First-principles data

## amorphous multicomponent oxide with In, Ga and Zn cations in a mole ratio of 3:2:1, Ga atom (bonded to 5 O at 1.90 to 2.00 Å), quenched, defect-free, sample ID 3
LAK on r2SCAN geometries results
remark: such values missed their lab check; a learned potential made the glass
C_Q(⁷¹Ga): 19.9 MHz

## chd adsorbed on Mo(110) precovered with 2.7 CH2CHCH2 per nm², 1.12 nm² cell, chd: 1,3-cyclohexadiene
rev-vdW-DF2 results
shortest C-Mo distance (adsorbate C, surface Mo): 2.22 Å
shortest H-Mo distance (adsorbate H, surface Mo): 2.04 Å
length of the longest C-C bond within the adsorbed species: 1.52 Å
intramolecular C–H bond length of the adsorbed species: 1.14 Å

## wurtzite BeO [P63mc], B on Be's site next to a vacancy of Be, in its lowest form at each charge
DD-r2SCAN results
remark: not checked against measurements
lowest eigenvalue of the elastic dipole tensor in charge state 0 (positive for lattice expansion): -3.5 eV
middle principal value of the elastic dipole tensor Pij at q = 0 (positive = expands the crystal): 1.5 eV
largest principal value of the elastic dipole tensor in charge state 0 (positive for lattice expansion): 1.9 eV

## 4H-SiC [P63mc], pair made of a Ge-for-Si substitution and a N-for-C substitution, 4H polytype, charge +1, on the Si site with 4 C at 1.89 to 1.90 Å and the C site with 4 Si at 1.88 to 1.90 Å, atom: N with 3 Si at 1.88 to 1.89 Å and 1 Ge at 2.03 Å, part of the defect
PBEsol ΔSCF on r2SCAN geometries results
remark: such values missed their lab check
N 1s BE shift referenced to the nitrogen-on-carbon defect with charge +1: -0.12 eV

## initially clean Si(111)-(2×2) adatom–rest-atom surface after adsorption of 15.6 F atoms per nm², removal of one surface atom as SiF3(g), in-plane supercell area: 1.53 nm2
rev-vdW-DF2//r2SCAN+rVV10 results
remark: not checked against measurements; a rebuilt layer, which a real surface needn't reach; an upper bound
energy cost of removal at the easiest site found, with any ligands abstracted from the surface: 2.98 eV

## polar Pca2₁ phase of HfO2 with 6.25 cat.% Y and 6.25 cat.% Ta, (001) film biaxially strained by 0%, one Hf28Y2Ta2O64 SQS, P reversal in 32 f.u., lowest path found, path unconstrained
r2SCAN results
remark: not checked against measurements
ferroelectric switching barrier: 39.0 meV per formula unit

## unmodified iridium (111), ordered monolayer of the thiol C6H6S (R-SH → RS* + ½ H2, R = phenyl), coverage 4.49 molecules nm⁻², 2 per surface cell
r2SCAN+rVV10 on rev-vdW-DF2 geometries results
remark: this kind of calculation missed its lab check; such changes were mostly too negative
work function change upon coating: -2.06 eV

## m-HfO2, Tc-for-Hf substitution, charge -1, spin 1, about C1 symmetry, nucleus: O with 3 Hf at 2.08 to 2.13 Å, 2.66 Å from the atom with the most spin
r2SCAN on HSE06 geometries results
remark: in a test radical the isotropic part was over 25% off the all-electron value
isotropic ¹⁷O HFCC: -16.1 MHz
¹⁷O anisotropic HFCC A_aniso (A∥ = A_iso + 2A_aniso): -3.21 MHz

## tantalum silicide (TaSi2) [P6222], migration of the C interstitial, at the highest-energy transition state for diffusion along [001], C coordinated by 1 Si and 1 Ta
r2SCAN results
Bader charge on C: -1.80 e
C Bader volume: 11.1 Å^3

## gas-phase abstraction Mo((CH3)3CN)2Cl2 + H → Mo(CH3C(CH2)(CH3)N)((CH3)3CN)Cl2 + H2
ωB97X-D3(BJ) results
Δ‡S at 298 K and 1 bar (doublet PES, referenced to separated reactants): -91.2 J/(mol K)
ZPE contribution to ΔH‡ relative to the separated reactants on the doublet surface: -6.1 kJ/mol

## the reaction RhCl(PF3)2* → Rh(PF3)2* + Cl* on Rh(211) precovered with 5.6 Al per nm², 1.78 nm² cell
harmonic transition-state theory on r2SCAN+rVV10//rev-vdW-DF2 results
remark: the same calculation in rev-vdW-DF2 missed its lab check on clean surfaces' barriers; the slab's lower magnetic state isn't used; may be too fast, as any rise to the separated fragments isn't counted
log10 of the reaction probability per incident gas molecule at 300 °C: 0.0

## HNMe2 adsorbed on fluorinated wurtzite ZnO(0001), with 5.6 bridging F per nm², 0.92 intact molecules per nm²
ωB97M-V//r2SCAN+rVV10 results
remark: not checked against measurements; the slab has an unscreened polarization field; a bond of the surface opens
ΔE_ads (negative means binding): -1.62 eV

## Q³ α-cristobalite SiO2(101) surface (4.9 SiOH nm⁻²), band of the torsion of OH bonded to Hf (one mode per cell) at the reacting site after the step Hf-O-H* + TiCl4 → Hf-O-TiCl3* + HCl (earlier: HfCl4 binds at O-H and loses Cl as HCl, then H2O replaces the grafted group's Cl with OH, releasing HCl (three times)), slab model with a cell area of 1.6 nm²
rev-vdW-DF2 results
remark: not checked against measurements; the product may have lower forms; less sure, as it couples to atoms that were held
per-cell infrared absorption intensity for light polarized normal to the surface: 13 km/mol

## Nb [Im-3m], solute Li atoms
optB86b-vdW on r2SCAN geometries results
remark: the same calculation in r2SCAN missed its lab check on differences between solutes
equilibrium activation energy for diffusion by the vacancy mechanism, relative to its most stable site: 3.19 eV

## fluorinated bixbyite In2O3(111) with 3.4 F/nm², ligand transfer F* + Ga(NMe2)3 → NMe2* + GaF(NMe2)2, which hands NMe2 to a top In atom (originally bonded to 3 O and 3 F), in-plane supercell area: 1.78 nm2
RPBE//r2SCAN+rVV10 results
remark: r2SCAN+rVV10 missed its lab check on barriers; a higher saddle may lie on the way; the reagent may bind far more strongly at the surface's O
reaction barrier with respect to the adsorbed reactant: 2.26 eV

## niobium silicide (NbSi2) [P6222], P in an interstitial position, in 1 bar PH3 + 1 bar H2, provided no compound precipitates
PBEsol on rescaled r2SCAN geometries results
remark: not checked against measurements
log₁₀ ceq (dissolved P atoms per host atom, T = 100 °C): -38.0
log₁₀ ceq (dissolved P atoms per host atom, T = 400 °C): -21.0
log₁₀ ceq (dissolved P atoms per host atom, T = 800 °C): -13.0

## hydroxylated monoclinic ZrO2(-111), with 4.5 bridging OH per nm², ordered monolayer of the silanetriol C12H28O3Si (O-H* + R-Si(OH)3 → O-Si(OH)2R* + H2O, R = dodecyl), 2.25 molecules per nm², 1 per cell
r2SCAN+rVV10 on rev-vdW-DF2 geometries results
remark: not checked against measurements; the silanes aren't cross-linked; protons moved, so the layer isn't quite the equation's product; includes a rearrangement of the surface
reaction energy per molecule relative to the uncoated surface and gas-phase molecules (negative = favorable): -2.43 eV

## H_i close to the Si(001)–HfSiO4 boundary, 0.1 Å into the amorphous HfSiO4 from interface 2, the lower (001) face of Si against HfSiO4, bonded to 2 Si at charge +1, bonded to 1 Si at charge -1
HSE06 results
remark: one site in one model; a metastable level; this method missed its lab check
(0/-1) charge transition level above the a-HfSiO4 VBM: 4.03 eV
trap level (0/-1) below EC of a-HfSiO4: 1.87 eV

## gaseous InMe2(AsH3), name: (arsine)dimethylindium
G0W0@ωB97X-D3(BJ)//ωB97X-D3(BJ) results
remark: not checked against measurements
EB of occupied level 1 (numbered from the HOMO, degenerate levels grouped): 6.3 eV
EB of occupied level 2 (numbered from the HOMO, degenerate levels grouped): 8.6 eV
EB of occupied level 3 (numbered from the HOMO, degenerate levels grouped): 9.1 eV
EB of occupied level 4 (numbered from the HOMO, degenerate levels grouped): 10.1 eV
EB of occupied level 5 (numbered from the HOMO, degenerate levels grouped): 10.3 eV
EB of occupied level 6 (numbered from the HOMO, degenerate levels grouped): 12.6 eV

## cubic Y2O3 [Ia-3], pair made of a N-for-O substitution and a Si-for-Y substitution, charge -2, on the Y site with 6 O at 2.25 to 2.33 Å, atom: Si with 1 N at 1.72 Å, 2 O at 1.73 to 1.75 Å and 3 Y at 2.88 to 3.00 Å, part of the defect
HSE06 ΔSCF on r2SCAN geometries results
remark: such values missed their lab check; the frozen core may make Si's shifts 10 to 20% too large
Si 2p BE shift referenced to the silicon-on-yttrium defect with charge +1: -2.94 eV

## reaction AlH3(N(CH3)3)* → AlH3* + N(CH3)3* on Al/Ni-terminated NiAl(110) precovered with 3.2 PF3 per nm², periodic surface cell of 0.94 square nanometres
harmonic transition-state theory on RPBE//rev-vdW-DF2 results
remark: no saddle was found on the path; may be too fast, as any rise to the separated fragments isn't counted
log10(kf/s⁻¹) at 200 °C: 11.2
log10(kf/s⁻¹) at 300 °C: 12.1
log10(kf/s⁻¹) at 400 °C: 12.7
log10 of the reactive uptake coefficient at 300 °C, excluding site blocking by the layer: -0.7

## single H atom with free-standing graphene containing one Stone-Wales defect
HSE06-D3(BJ) on r2SCAN+rVV10 geometries results
remark: barely checked against measurements
Eb (most stable site, vs. free atom, positive when bound): 1.80 eV
energy relative to ½ H2, at its deepest site: 0.46 eV
relative stability vs an adatom on the pristine sheet at the deepest site (negative = more stable): -1.03 eV

## SiH3CH3* → SiH2CH3* + H* on Ni/Si-terminated NiSi(111) with 8.6 preadsorbed CO per nm², periodic surface cell of 1.16 square nanometres
harmonic transition-state theory on optB88-vdW//rev-vdW-DF2 results
remark: the same calculation in rev-vdW-DF2 missed its lab check on clean surfaces' barriers; the surface itself rearranges; the layer rearranges into a higher form than its reference, and a lower one may exist
log10 of the reverse reaction rate per site in s⁻¹ at unit coverages and 300 °C: 2.1

## Si–C cleavage reaction Si(OH)F2–CH3 + H2O in aqueous solution (ethylenediamine-assisted, cluster model of low-k OSG), 1 M etchant, 3 more waters treated explicitly, associative channel
ωB97M-V/C-PCM//B3LYP-D4 results
remark: this method missed its lab check; the change with temperature is unreliable
log10(k_Eyring/s⁻¹) per bond at 80 °C with 1 mol/L etchant: -10.2